{"formula": "(101) surface of α-cristobalite SiO2 with a single-silanol density of 4.9 nm⁻²", "case": "O atom (in C5H15N2O3Sn; bonded to 2 O) of the adsorbed product of the step O-SnMe(NMe2)2* + O3 → O-Sn(NMe2)2(OOOMe)* (earlier: SnMe(NMe2)3 binds at O-H and loses NMe2 as HNMe2), 0.61 nm⁻² coverage", "xc": "r2SCAN ΔSCF on r2SCAN+rVV10 geometries", "remark": "its lab check passed, but had no case like this; the product may have lower forms; less sure, as electrons probably drifted into a level that the hole pulls down", "BE(O 1s) relative to E_vac of the surface prior to adsorption (single-line experimental calibration) [eV]": 540.61, "O 1s binding energy shift relative to the substrate peak [eV]": 2.64, "final-state component of the O 1s CLS (referenced to the substrate line) [eV]": -0.57}
{"formula": "aminated monoclinic HfO2(001) slab with 3.8 NH2 and 3.8 OH per nm², both in bridge sites", "case": "surface O atom (bonded to Hf, and to Mo of the adsorbate; 0.7 Å above the adsorbate-free surface's top heavy atom) beside reacted MoF6 (split into F5Mo (on O) and F (on Hf)), 0.95 nm⁻² coverage", "xc": "HSE06 ΔSCF on r2SCAN+rVV10 geometries", "remark": "its lab check passed, but had no case like this; the surface is metastable, as it has a lower form; other products may be lower; less sure, as electrons probably drifted into a level that the hole pulls down", "BE(O 1s) relative to E_vac of the surface prior to adsorption (single-line experimental calibration) [eV]": 536.05, "O 1s binding energy shift relative to the substrate peak [eV]": 1.35}
{"formula": "anatase TiO2(001) hydroxylated to 4.7 terminal OH groups/nm²", "case": "surface O atom (bonded to Ti, and to Mg of the adsorbate; 0.3 Å below the adsorbate-free surface's top heavy atom) beside the adsorbed product of the step O-H* + MgCp2 → O-Mg(C5H5)* + CpH, 0.78 nm⁻² coverage", "xc": "PBEsol ΔSCF on r2SCAN+rVV10 geometries", "remark": "its lab check passed, but had no case like this; the real surface's full reconstruction is left out; the product may have lower forms", "BE(O 1s) relative to E_vac of the surface prior to adsorption (single-line experimental calibration) [eV]": 535.19, "O 1s binding energy shift relative to the substrate peak [eV]": -0.49}